Ca-substituted Ruddlesden-Popper Sr₃Ti₂O₇ (1 Ca on Sr sites per 2 f.u.) (stress-free, space group P1, the ideal Ruddlesden-Popper cell's axes a ≤ b) was studied in PBEsol on r²SCAN+rVV10 geometries (remark: not checked against measurements), where its mean Sr Born charge Z* parallel to a equals 2.44 e, its mean Born charge of strontium in the b direction equals 2.44 e, its mean cc component of the Born effective charge tensor of Sr equals 2.65 e, its mean Ca Born charge Z* parallel to a equals 2.34 e, its mean Born charge of calcium in the b direction equals 2.39 e and its mean cc component of the Born effective charge tensor of Ca equals 2.87 e.